Simulation summary

| formula | symmetry | method | Pu–I nearest-neighbor distance [angstrom] | K–I nearest-neighbor distance [angstrom] | Rb–I nearest-neighbor distance [angstrom] |
|---|---|---|---|---|---|
| RbK2PuI6 | R3 | r2SCAN+U | 3.13 | 3.48 | 3.58 |